DFT results

## Si (space group Fd3̄m), interstitial Ge at the 30° Shockley partial, Burgers vector 1/6⟨112⟩, line along ⟨110⟩, glide plane (111), core structure: glide set, with its core atoms paired along the line, one defect per 15.4 Å of line
HSE06 on r²SCAN geometries results
remark: the same calculation in r2SCAN missed its lab check
E_b to the dislocation (E_b > 0 attractive), E_F − E_VBM = 0.16 eV: 1.23 eV
E_b to the dislocation (E_b > 0 attractive), E_F − E_VBM = 1.11 eV: 1.75 eV

## GaN (space group P6₃mc), interstitial O at the threading edge (a-type) dislocation, Burgers vector 1/3⟨11-20⟩, line along [0001], glide plane (1-100), core structure: 5/7 ring, one defect per 10.4 Å of line
dielectric-dependent r²SCAN hybrid on r²SCAN geometries results
remark: the same calculation in r2SCAN missed its lab check in Si
defect–dislocation interaction energy at defect charge q = 0, with attraction counted as positive: 4.18 eV

## SiC (space group F4̄3m), P on Si's site at the C core of the 90° Shockley partial, Burgers vector 1/6⟨112⟩, line along ⟨110⟩, glide plane (111), core structure: glide set, with the double-period reconstruction, one defect per 12.3 Å of line
r2SCAN results
remark: this method missed its lab check in Si
defect–dislocation interaction energy at defect charge q = +1, with attraction counted as positive: 0.29 eV

## GaAs (space group F4̄3m), interstitial Ni at the As core of the Frank partial of vacancy type, 1/3⟨111⟩ partial dislocation, line along ⟨110⟩, fault in the (111) plane, core configuration of lowest energy found, periodic images of the defect 16.0 Å apart along the line
HSE06 on r²SCAN geometries results
remark: the same calculation in r2SCAN missed its lab check in Si; the clean core has a lower form, which was corrected for; includes the potential of a charged line, which depends on the cell
segregation energy from the bulk (charge state 0) to the dislocation core (charge state +1), Fermi level at mid-gap, sign chosen so that positive means attraction: 1.29 eV
defect–dislocation interaction energy at defect charge q = +1, with attraction counted as positive: 1.37 eV